First-principles data

| Compound | Case | Theory | Remark | Bader charge on Hf in the ground state [e] | Bader atomic charge q(Hf) in the core-hole final state, hole charge counted [e] |
|---|---|---|---|---|---|
| amorphous HfO$_2$ with a surface OH density of 6.7 nm⁻² | surface Hf atom (bonded to 6 O, and to I of the adsorbate; 3.1 Å below the adsorbate-free surface's top heavy atom) beside intact adsorbed HfI4, coverage 0.84 per nm² | r2SCAN on r2SCAN+rVV10 geometries | one small patch, and a learned potential made the glass | 2.63 | 2.75 |